Computed values

## hydroxylated anatase TiO2(001) at a terminal OH coverage of 4.7 nm⁻², surface Ti atom (bonded to 5 O, and to O of the adsorbate; 1.5 Å below the adsorbate-free surface's top heavy atom) beside the adsorbed product of the step O-H* + Ti(OEt)4 → O-Ti(OEt)3* + EtOH, coverage 0.78 per nm²
r2SCAN ΔSCF on r2SCAN+rVV10 geometries results
remark: its lab check passed, but had no case like this; the real surface's full reconstruction is left out; the product may have lower forms; less sure for a transition metal in a compound
Ti 2p3/2 relative binding energy (substrate line set to zero): -0.15 eV
ΔBE_initial(Ti 2p3/2) vs. substrate peak: -0.20 eV
core-hole screening contribution to the Ti 2p3/2 BE shift relative to the substrate signal: 0.05 eV

## dissociation of adsorbed Al(N(CH3)2)3 into adsorbed Al(N(CH3)2)2 and N(CH3)2 on Al/Ru-terminated RuAl(110)
RPBE//rev-vdW-DF2 results
barrier height from the adsorbed reactant to the transition state: 0.41 eV
transition-state energy referenced to the vapour-phase reactant: -0.23 eV

## amorphous SiO2 between TiN(001) electrodes with 1.7 more O per nm², Ti atom (bonded to 5 N at 2.05 to 2.19 Å and 1 O at 2.17 Å; bonded to the added O; 4.2 Å into the electrode from the electrode's outer plane) at O on N's site (4.2 Å into the electrode from the electrode's outer plane) in a stack
LAK ΔSCF on r2SCAN geometries results
remark: atoms' shifts narrowly missed their lab check; one small model of the interface
Ti 2p3/2 CEBE (zero at EF, scale calibrated to one measured line): 454.83 eV
Ti 2p binding energy shift with respect to the average peak position within the electrode without the defect: -0.14 eV

## zinc blende CdS, barium at the cadmium position, in the growth that favours it most, with chemical potentials relative to the elements of -3.3 eV for Ba and 0 eV for Cd
r2SCAN with HSE06 band edges results
remark: not converged with the cell's size; not checked against measurements
formation energy in the +2 charge state with the Fermi level at the valence band maximum: 1.21 eV
formation energy in the +1 charge state with the Fermi level at the valence band maximum: 1.19 eV
formation energy in the 0 charge state with the Fermi level at the valence band maximum: 1.30 eV
defect formation energy at mid-gap: 1.30 eV

## formation of H2S and Cd(OH)2(H2O)2 from H2O and Cd(OH)(SH)(H2O)2 in aqueous solution, undissociated molecules at 1 mol/L in pure water, no explicit solvent
ωB97M-V/C-PCM//B3LYP-D4 results
remark: checked against only a few measurements
free-energy change ΔG from reactants to products at 25 °C: 73.2 kJ/mol

## α-cristobalite SiO2(101) at a hydroxyl coverage of 4.9 nm⁻² (one OH per silanol Si), reaction Ge-O-H* + TiCl4 → Ge-O-TiCl3* + HCl (next cycle's ligand exchange; following O-H* + GeCl4 → O-GeCl3* + HCl and then O-GeCl3* + H2O → O-GeCl2(OH)* + HCl and then O-GeCl2(OH)* + H2O → O-GeCl(OH)2* + HCl and then O-GeCl(OH)2* + H2O → O-Ge(OH)3* + HCl; the grafted Ge is bonded to one O of the surface), 1.63 nm² cell
r2SCAN+rVV10 results
remark: charges from the smooth valence density
Bader charge on the reacting O atom in the transition state: -1.21 e
Bader charge on the reacting H atom in the transition state: 0.51 e
Bader charge on the reacting Ti atom in the transition state: 2.09 e
Bader charge on the reacting Cl atom in the transition state: -0.54 e

## reaction MoH2(cyclo[CCHCHCHCH])(Cp)* → MoH2(Cp)* + cyclo[CCHCHCHCH]* on Mo/Si-terminated tetragonal MoSi2(110)
harmonic transition-state theory on RPBE//rev-vdW-DF2 results
remark: an adsorbate's ring lies on the surface, and has nearly left its metal
log10(k1/s⁻¹), forward step, T = 200 °C: -2.4
log10(k1/s⁻¹), forward step, T = 300 °C: 0.4
log10(k1/s⁻¹), forward step, T = 400 °C: 2.4

## monoclinic Ga2O3, bromine at the oxygen position, charge +2, spin 1/2, on the O site with 3 Ga at a mean 1.91 Å, about C1 symmetry, nucleus: Ga with 6 O at 1.92 to 2.16 Å, 2.16 Å from the atom with the most spin
r2SCAN on HSE06 geometries results
remark: this charge is never the stable one; the isotropic part lacks core polarization; in a test radical the isotropic part was over 25% off the all-electron value
A_iso(⁶⁹Ga): -45.8 MHz
dipolar hyperfine coupling T(⁶⁹Ga) (A∥ = A_iso + 2T): 1.58 MHz

## gaseous BMe2I, name: iododimethylborane
binary-encounter-Bethe (BEB) theory on Hartree-Fock orbitals with an ωB97M-V threshold results
remark: this method missed its lab check
peak electron-impact TICS: 12.9 Å²

## α-Al2O3, pair made of hafnium at the aluminum position and a vacancy on the aluminum sublattice, in its lowest form at each charge
HSE06 results
remark: not checked against measurements
lowest principal value of the defect elastic dipole, q = -2, Fermi energy at the valence-band maximum (expansion positive): 18.5 eV
second-largest principal value of the elastic dipole tensor Pij at q = -2 with the Fermi level at the valence band edge (positive sign for expansion): 20.4 eV
P1 in the -2 charge state for EF = Ev (elastic dipole principal values ordered P1 ≥ P2 ≥ P3, positive for dilatation of the crystal): 29.2 eV

## Mo at the coincidence interface of Ir(111) with Al-terminated α-Al2O3(0001), one solute atom per 0.77 nm², matched at 3:1 surface cells, rotated by 30°, Al2O3 strained by -1.1% and -1.1%
r2SCAN results
remark: this method missed its lab check; an idealized interface, with no sites tried inside the Al2O3; the cell's two interfaces act on each other across the thin layer
Rice-Wang ΔW_sep per solute, solute retained on the cleaved Ir surface (< 0 embrittling): 0.04 eV
work of separation with solute minus that without, per area (solute on the Ir side of the fracture): 0.01 J/m²

## low-density a-InGaZnO4 model with ρ = 5.24 g·cm⁻³, O atom (neighbours Ga at 1.84 Å (which has 4 O), Ga at 1.84 Å (4 O), Zn at 2.02 Å (4 O)), defect-free, quenched sample 7, 1 eV broadening, energy scale calibrated to ZnO's measured peak
r2SCAN with a full core hole results
remark: not checked against measurements; a learned potential made the glass
oxygen K-edge photoabsorption cross section at peak 1 of 2: 1.40 Mb
maximum cross-section σ_max of O K-edge absorption peak 2 of 2: 0.36 Mb